First-principles data

Q: What does hybrid DFT (HSE06) give for NTe (Cmcm, #63) (started as P21/c)?
A: The density of states within about 0.4 eV of the Fermi energy is 0.167 states/eV per atom.

Task: estimate the DFT (PBEsol) result for Sr4Ca4Mg3Ag (P1, #1) (at 2 GPa) (remark: doubtful: the cells may differ in a second way, such as a distortion that only some of them made, so their differences needn't come from the stated change).
Answer: density of states within about 0.4 eV of the Fermi energy 0.953 states/eV per atom

Q: What does DFT (r2SCAN) give for RhCo3Ni2Cu6 (I4/mmm, #139)?
A: The density of states within about 0.4 eV of the Fermi energy is 0.759 states/eV per atom, the spin polarization near the Fermi level is -56.63 %, the elastic constant C11 is 188.1 GPa, the elastic constant C12 is 217.1 GPa, the elastic constant C13 is 144.0 GPa and the elastic constant C33 is 220.1 GPa.

Task: estimate the optPBE-vdW result for Co8InSiAl6 (Fmmm, #69).
Answer: density of states within about 0.4 eV of the Fermi energy 0.564 states/eV per atom, spin polarization near the Fermi level 13.40 % and largest atomic spin magnetic moment 0.249 μB